Calculated properties

Li2S (space group Pnma), -1% biaxial strain in the (100) plane / HSE06 hybrid DFT / calculated E<sub>g</sub> (direct): 5.156 eV